r2SCAN+rVV10 predicts that initially clean In$_{0.5}$Ga$_{0.5}$As(110) after adsorption of 11.0 Cl atoms per nm² (1.46 nm² cell) (remark: a rebuilt layer, which a real surface needn't reach; from a provisional projection; the alloy is an ordered stand-in) has a baseline mean ICOHP per surviving Ga–As back bond, prior to modification, surface Ga that goes on to bond 2 added Cl of -5.36 eV and a mean ICOHP of the intact Ga–As back bonds after modification, for surface Ga bonded to 2 added Cl of -4.83 eV.